Computed values

## oxygen vacancy near the interface between Al<sub>2</sub>O<sub>3</sub> and As-terminated In<sub>0.5</sub>Ga<sub>0.5</sub>As(001), 3.6 Å into the amorphous Al2O3 from interface 2, the lower As-terminated (001) face of In0.5Ga0.5As against Al2O3, at a site bonded to 3 Al
hybrid DFT (HSE06) results
remark: one site in one model
net spin magnetic moment in charge state +1: 1 Bohr magnetons
minimum Al–Al distance across the vacancy (q = +1): 3.13 angstrom
maximum on-site spin moment from Hirshfeld partitioning, on Al, charge state +1: 0.35 Bohr magnetons

## (Sr, W)-codoped t-HfO<sub>2</sub> (P42/nmc) with dopants on 3.12% and 3.12% of cation sites, respectively, fully relaxed Hf<sub>30</sub>SrWO<sub>64</sub> supercell, one special quasi-random structure
r2SCAN+rVV10 results
remark: not checked against measurements; the tetragonal cell is distorted, and is tetragonal only on average
B<sub>H</sub>: 186 GPa
G<sub>H</sub>: 64 GPa

## hexagonal AlN (P63mc) in which C substitutes for 1.39% of the Al (dopant concentration 6.7×10²⁰ cm⁻³), neutral dopants in periodic images, cell of undoped host at r2SCAN, C<sub>s</sub>, no SOC
DFT (r2SCAN) results
remark: not checked against measurements; another form is close in energy, and other methods may prefer it
magnetic moment per impurity atom: 1 Bohr magnetons
local magnetic moment of C: 0.46 Bohr magnetons
mag. moment on the atoms bonded to C: 0.01 Bohr magnetons

## gaseous GeMe3I, name: iodotrimethylgermane
G0W0@ωB97X-D3(BJ)//ωB97X-D3(BJ) results
IE of occupied level 1, numbered from the top with degenerate levels merged: 9.3 eV
IE of occupied level 2, numbered from the top with degenerate levels merged: 10.6 eV
IE of occupied level 3, numbered from the top with degenerate levels merged: 11.2 eV
IE of occupied level 4, numbered from the top with degenerate levels merged: 14.2 eV
IE of occupied level 5, numbered from the top with degenerate levels merged: 14.7 eV
IE of occupied level 6, numbered from the top with degenerate levels merged: 16.3 eV